First-principles data

Calculations on ordered SnS1.25Se0.75 (space group Cm) (Cm ordering, 50% unlike pairs) with PBE+D3(BJ) yield an E_rel (reference: Cm ordering, 33% unlike pairs) of -2.210 meV atom⁻¹.